rutile TiO2 with 1 Sc_Ti and 1 H_i per 16-f.u. cell (lowest arrangement found, stress-free, space group P1) was studied in DFT-PBEsol (remark: not checked against measurements; the rutile cell can't hold a distortion that may lower it), where its lowest zone-center optical phonon (49-atom cell, no LO-TO splitting) equals 62 cm-1 and its highest zone-center optical phonon (49-atom cell, no LO-TO splitting) equals 3248 cm-1. the RhF2 + Cl⁻ channel of DEA to gaseous RhF2Cl was studied in ωB97M-V//ωB97X-D3(BJ) (remark: not checked against measurements), where its thermochemical threshold energy at 0 K equals -1.74 eV. the (31-44) twin in WC-type TaN was studied in RPBE (remark: not checked against measurements; a lower structure may exist), where its grain boundary energy equals 2.895 J/m². polar orthorhombic (Pca21) ZrO2 with Ce on 12.5% of the cation sites (stress-free, one quasi-random Zr28Ce4O64 cell, single domain, axis 1 the long one and 3 along the polarization as counted from fluorite) was studied in DFT-r2SCAN (remark: not checked against measurements), where its elastic constant C44 equals 79 GPa, its elastic constant C55 equals 72 GPa and its elastic constant C66 equals 105 GPa. an adatom of Ni on free-standing monolayer 1T-SnSe2 was studied in DFT-HSE06 (remark: the defect holds the carrier little better than the perfect sheet does; such values missed their lab check), where its transition level above valence band (+2/+1) equals -0.52 eV, its transition level below conduction band (+2/+1) equals 2.04 eV and its transition level relative to the vacuum level (+2/+1) equals -7.10 eV. Within ωB97M-V//r2SCAN+rVV10, the reaction Zr(acac)* + 3 F* → Zr vacancy + ZrF3(acac)(g) at a top Zr atom (originally bonded to 6 F) on amorphous ZrF4 (1.39 nm² cell) (remark: not checked against measurements; one site of one small amorphous model) is found to have a desorption energy of the etch product of 3.49 eV. the surface reaction SiFI3(ads) → SiI3(ads) + F(ads) on C49-TiSi2(021) with Si termination (lattice parameters a < c < b) was studied in harmonic transition-state theory on rev-vdW-DF2 (remark: this method missed its lab check on barriers; the surface itself rearranges; an adsorbate has partly split; the path may rise further; only an estimate, as no saddle converged), where its log10 of the backward rate constant in s⁻¹ (300 °C, per site at unit coverages) equals 4.3. aqueous Si–Si oxidation with HO2⁻ as the oxidant at the SiH(OH)-Si edge unit of a Si(100) cluster model (ten-atom Si cage, dangling bonds saturated with hydrogen) (3 further explicit waters, etchant at 1 mol/L, multistep oxidation) was studied in LC-ωPBE-D3(BJ)/SMD//B3LYP-D4 (remark: this method missed its lab check; the change with temperature is unreliable), where its log10 of the Eyring rate per bond in s⁻¹ (80 °C, 1 mol/L of etchant) equals 5.7. ordinary-density a-SiO2 from a bond-switching model, with one extra Li atom (Fermi level at mid-gap) was studied in HSE06 on r2SCAN geometries (remark: not checked against measurements; the glass is a bond-switching model), where its most stable charge state equals 1 e. Within r2SCAN-D4//ωB97X-D3(BJ), gaseous Co(CO)(NO)(OH2) (name: aqua(carbonyl)(nitrosyl)cobalt) (remark: not checked against measurements) is found to have a vertical ionization energy of 7.11 eV, an adiabatic ionization energy of 7.04 eV, a vertical electron affinity of 0.51 eV and an adiabatic electron affinity (the anion is in loosely held pieces) of 1.01 eV. Within PBEsol + Boltzmann transport, hexagonal Ag5Ba (P6/mmm) (remark: the same calculation in r2SCAN missed its lab check) is found to have a phonon-limited resistivity at 295 K (along a) of 37.0 μΩ cm, a phonon-limited resistivity at 295 K (along c) of 12.2 μΩ cm and a phonon-limited resistivity at 295 K (averaged over directions) of 22.1 μΩ cm. Within binary-encounter-Bethe (BEB) theory on Hartree-Fock orbitals with an ωB97M-V threshold, gaseous TiO(OH) (name: hydroxooxotitanium) (remark: not checked against measurements; its ionization threshold is unsure; Hartree-Fock's electronic state may differ from DFT's) is found to have a total electron-impact ionization cross section at 50 eV of 6.51 Å², a total electron-impact ionization cross section at 70 eV of 7.12 Å², a total electron-impact ionization cross section at 100 eV of 7.22 Å², a total electron-impact ionization cross section at 200 eV of 6.16 Å², a total electron-impact ionization cross section at 500 eV of 3.85 Å² and a total electron-impact ionization cross section at 1000 eV of 2.40 Å². Within B2GP-PLYP-D3(BJ)//ωB97X-D3(BJ), the gas-phase dissociative electron attachment e⁻ + P(OEt)3 → P(OEt)2⁻ + OEt (remark: not checked against measurements; a structure keeps a stray imaginary mode) is found to have a thermochemical threshold energy at 0 K of 3.41 eV. Within DFT-r2SCAN, a free-standing (111) nanofilm (thickness 0.48 nm) of cubic Au (Fm-3m) (2 atomic layers) (remark: not checked against measurements) is found to have an excess energy over the bulk crystal (0 K) of 0.395 eV/atom and an excess energy per nominal surface area (0 K) of 0.86 J/m². The reaction Mo(NtBu)2(NMe2)2 → Mo(NtBu)2(NMe2)* + NMe2* (Mo(NtBu)2(NMe2)2 = bis(tert-butylimido)bis(dimethylamido)molybdenum) on clean tungsten (110) surface (1.48 nm² cell, gas at 10 Pa) was studied in transition-state theory on r2SCAN+rVV10 (remark: this method missed its lab check on sticking probabilities; a higher saddle may lie on the way; the saddle may be that of another motion), where its log10 of the net rate per site in s⁻¹, ignoring competing reactions (150 °C) equals 4.2, its log10 of the net rate per site in s⁻¹, ignoring competing reactions (250 °C) equals 4.1, its log10 of the net rate per site in s⁻¹, ignoring competing reactions (350 °C) equals 4.0 and its log10 of the net rate per site in s⁻¹, ignoring competing reactions (450 °C) equals 4.0. interstitial F in amorphous In-Ga-Zn oxide (In:Ga:Zn = 1:3:2) (at a site where it rests at charge -1 as a fluoride ion, with F bonded to Ga at 2.01 Å, Zn at 2.10 Å, Fermi level at the conduction band minimum, against ½F2) was studied in HSE06 (relaxed in HSE06) (remark: a learned potential made the glass; not checked against measurements; one site in one model), where its formation energy (charge -1) equals -3.12 eV. the gas-phase reaction SiH3(NsBu2) + H2O → SiH3(OH) + HNsBu2 was studied in transition-state theory on ωB97M-V//PBE0-D3(BJ) (remark: not checked against measurements; the barrier from the reactants' complex may be much higher), where its log10 of the rate per molecule in s⁻¹ under 100 Pa of the co-reactant (200 °C) equals -6.6, its log10 of the rate per molecule in s⁻¹ under 100 Pa of the co-reactant (300 °C) equals -5.1 and its log10 of the rate per molecule in s⁻¹ under 100 Pa of the co-reactant (400 °C) equals -4.1. Within ωB97M-V//ωB97X-D3(BJ), the gas-phase dissociation BH2(SiH3)⁺ → BH2⁺ + SiH3 (remark: not checked against measurements) is found to have a dissociation energy at 0 K of 2.30 eV. Within PBEsol on r2SCAN+rVV10 geometries, perovskite PbTiO3 (stress-free, space group P4mm, pseudocubic axes a ≤ b ≤ c) (remark: not checked against measurements; functionals give different forms of the perovskite cell) is found to have a mean Born effective charge of Pb along a of 3.73 e, a mean Born effective charge of Pb along b of 3.73 e, a mean Born effective charge of Pb along c of 3.44 e, a mean Born effective charge of Ti along a of 6.06 e, a mean Born effective charge of Ti along b of 6.06 e and a mean Born effective charge of Ti along c of 5.13 e. Within ωB97M-V/SMD//B3LYP-D4, the aqueous cleavage of the Si-N bond of Si(NH2)3-NHSi(CH3)3 (a cluster model of SiCN) by HF with H3O⁺ (3 further explicit waters, etchant at 1 mol/L, its parts already together, associative path) (remark: this method missed its lab check) is found to have an electronic energy of the reactant complex relative to the separated reactants of -121.5 kJ/mol, an electronic energy of the first transition state relative to the separated reactants (Si-F forms) of -110.8 kJ/mol, an electronic energy of the first intermediate relative to the separated reactants (adduct) of -207.3 kJ/mol, an electronic energy of the second transition state relative to the separated reactants (Si-O forms) of -155.9 kJ/mol, an electronic energy of the second intermediate relative to the separated reactants (adduct) of -180.1 kJ/mol and an electronic energy of the third transition state relative to the separated reactants (2 H transfers) of -160.3 kJ/mol. the reaction CHCHC(O)CHCC* + O* → CCHC(O)CHCC* + OH* on the Rh(211) surface was studied in optB88-vdW//rev-vdW-DF2 (remark: not checked against measurements), where its reaction energy (each species adsorbed separately) equals -0.36 eV. Ru on Ga's site in zinc-blende GaP (F-43m) (net spin 0 μB at charge +1 and 1 μB at charge 0) was studied in DD-r2SCAN (remark: such barriers missed their lab check, and real ones can be far lower), where its Marcus capture barrier (electron capture at charge +1) equals 2.10 eV, its classical capture barrier from the configuration-coordinate curves (hole capture at charge 0) equals 0.81 eV and its Marcus capture barrier (hole capture at charge 0) equals 0.56 eV. Within ωB97M-V//r2SCAN+rVV10, Zr(NEtMe)4 adsorbed on amorphous InGaZnO4 with 6.9 OH per nm² (coverage 0.43 per nm², intact) (remark: not checked against measurements; one small patch, and a learned potential made the glass; the surface is metastable, as it has a lower form; at best metastable, as a reacted form is lower in r2SCAN+rVV10) is found to have an adsorption energy (negative if bound) of -2.39 eV. Within DD-RSH-CAM, Ge on S's site in 3R-MoS2 (R3m) (on the 3a site with 3 Mo neighbours at a mean 2.40 Å) is found to have a transition level above valence band (-1/-2) of 0.84 eV and a transition level below conduction band (-1/-2) of 0.54 eV.